Computed values

LAK on r²SCAN geometries predicts that an O atom (bonded to 2 Ga and 2 Zn; 3.57 Å from the defect) at an O vacancy (charge +2; the missing O was bonded to 2 Ga and 2 Zn; nearest metals Ga at 2.1 Å, Ga at 2.3 Å, Zn at 2.4 Å, Zn at 2.7 Å and Ga at 3.6 Å) in amorphous Ga-Zn-O with Ga:Zn = 2:1 (remark: such values missed their lab check; a learned potential made the glass) has a quadrupole coupling C_Q of ¹⁷O of -2.64 MHz.